Formula	Space group	System	Functional	Remark	Result
AlN	P63mc	wurtzite structure, under a constant hydrostatic tension of 2 GPa, in tension along [0001], other stresses relaxed, stress and strain counted from the hydrostatic state	RPBE	-	true tensile stress σ at ε = 14.3% 33.1 GPa; true tensile stress σ at ε = 15% 32.9 GPa; true tensile stress σ at ε = 16.2% 32.0 GPa; true tensile stress σ at ε = 17.5% 29.9 GPa
half-Heusler HfRuSb	-	r²SCAN geometry	r²SCAN	-	areal ballistic conductance for transport normal to the (001) plane 0.727 ×10¹⁵ S/m²; areal ballistic conductance for transport normal to the (110) plane 0.707 ×10¹⁵ S/m²; areal ballistic conductance for transport normal to the (111) plane 0.700 ×10¹⁵ S/m²
wurtzite-type GaN with lithium substituted on 2.08% and hafnium on 4.17% of the cation sites	-	fully relaxed Ga45Hf2LiN48 supercell, one special quasi-random structure	r2SCAN+rVV10	-	mean Born effective charge of Ga, ⊥ c 2.65 e; average Born effective charge of Ga, ∥ c 2.78 e; mean Born effective charge of Hf, ⊥ c 3.42 e; average Born effective charge of Hf, ∥ c 3.94 e; mean Born effective charge of Li, ⊥ c 0.94 e; average Born effective charge of Li, ∥ c 1.02 e
otherwise H-terminated 4H-SiC(0001)	-	reaction Cl* + H* → HCl(g) (recombinative desorption) at two neighbouring top atoms (Si-Cl and Si-H), periodic surface cell, 0.98 nm²	HSE06-D3(BJ)//r2SCAN+rVV10	not checked against measurements; its electronic state is in doubt	ΔE_rxn (separated products) 4.35 eV
B2H6/Ge(100)-(2×1)-Cl (one Cl bonded to each dimer atom)	-	non-dissociative adsorption, θ = 0.78 nm⁻²	ωB97M-V//r2SCAN+rVV10	not checked against measurements	binding energy to the surface (negative if bound) -0.20 eV
amorphous SiO2 with 4.1 OH per nm²	-	bis(cyclopentadienyl)ruthenium adsorbed on a full inhibitor layer of acetic acid (bound by AcOH + OH* → C2H3O2* + H2O; 3.4 per nm²), less one molecule per cell,, 1.45 nm² cell, gas at 10 Pa	transition-state theory on optB88-vdW//r2SCAN+rVV10	not checked against measurements; one patch of a glass that a learned potential made; the slab has a lower form; with estimated vibrations	base-10 logarithm of the equilibrium fractional coverage of the intact adsorbate at 250 °C, without reactions -5.2
hydroxylated monoclinic ZrO2(-111), with 4.5 bridging OH per nm²	-	aniline adsorbed, 1.33 nm² cell	r2SCAN+rVV10	not checked against measurements; includes a rearrangement of the surface	energy of molecular adsorption, with negative values meaning bound -1.61 eV
OH-terminated amorphous HfO2 (6.7 OH nm⁻²)	-	MoCl5 adsorbed on a full inhibitor layer of ethanol (bound by EtOH + OH* → C2H5O* + H2O; 5.9 per nm²), less one molecule per cell,, simulation cell cross-section 1.19 nm²	transition-state theory on rev-vdW-DF2//r2SCAN+rVV10	not checked against measurements; its electronic state is in doubt; one patch of a glass that a learned potential made; the adsorbed precursor has a lower state, perhaps behind a barrier; with estimated vibrations	activation energy of non-dissociative desorption at 400 °C (Arrhenius) 0.47 eV; log10 of the first-order rate constant for molecular desorption in s⁻¹ at 250 °C 12.0; log10 of the first-order rate constant for molecular desorption in s⁻¹ at 400 °C 13.0
IGZO (InGaZnO4)	P2/m	Ir_Ga defect, ordered cation arrangement, net magnetization 1 μB (q = +1), 2 μB (q = 0)	HSE	such values missed their lab check	full width at half maximum of the emission band at 0 K for hole capture at charge 0 0.52 eV
oxygen vacancy near the a-Al2O3/a-InGaZnO4 interface	-	z = 6.6 Å into a-InGaZnO4 (z = 0 at interface 2), bonding neighbors: 2 Ga, 1 In, 1 Zn	HSE	one site in one model; the glass itself may hold the carrier; includes a wider rearrangement of the stack; not converged with the cell's size; a lower structure may be missing; this method missed its lab check; includes rebonding	1D configuration coordinate offset ΔQ, charge states +2/0 23.0 amu^½ Å
clean W(110)	-	reaction Hf(NMe2)4 → Hf(NMe2)3* + NMe2* (Hf(NMe2)4 = tetrakis(dimethylamido)hafnium) at a full inhibitor layer of 3-hexyne (bound by hexyne → C6H9* + ½ H2; 3.4 per nm²), simulation cell cross-section 1.48 nm²	r2SCAN+rVV10	not checked against measurements; from a constrained structure, not a true saddle	apparent barrier (transition state vs. separated reactants) 2.85 eV; activation barrier from the adsorbed state 3.59 eV; change in transition-state energy due to the inhibitor (inhibited − uninhibited, most favorable site on each) 6.44 eV
polar orthorhombic (Pca21) ZrO2 with N on 3.12% of the anion sites and compensating vacancies on 1.56% of the O sites	-	(111) film at 0% biaxial strain, Zr32O61N2 cell, single domain, axis 1 the long one and 3 along the polarization as counted from fluorite	GGA-PBEsol	not checked against measurements	elastic stiffness constant C11 364 GPa; elastic stiffness constant C22 374 GPa; elastic stiffness constant C33 374 GPa; elastic stiffness constant C23 130 GPa; elastic stiffness constant C13 116 GPa; elastic stiffness constant C12 146 GPa
H-covered Si(111) with one adatom bound to each topmost Si	-	etch step (*Si)Ge(OH)3 + HF(g) → *SiH + GeF(OH)3(g) (HF breaking the last Ge-Si back bond), supercell cross-section 1.15 nm²	r2SCAN+rVV10	this method missed its lab check on barriers	activation energy from the adsorbed state 1.96 eV; E(TS) − E(separated reactants) 1.34 eV; reverse barrier height measured from the adsorbed product state 1.64 eV
La + Ta system (two neutral atoms in free space)	-	spin-polarized (unrestricted), lowest state found	scalar-relativistic r2SCAN	-	Nα − Nβ at R = 2 Å 2; Nα − Nβ at R = 2.2 Å 2
Mo-substitutional Ta in freestanding ML 2H-MoTe2	-	-	r2SCAN+rVV10	not checked against measurements	formation energy in the neutral charge state with bulk bcc Ta and bcc Mo as references -0.16 eV
gas-phase ion-pair formation e⁻ + W(iPr)F5 → WF5⁻ + iPr⁺ + e⁻	-	-	B2GP-PLYP-D3(BJ)//ωB97X-D3(BJ)	not checked against measurements	thermodynamic threshold (T = 0 K) 7.00 eV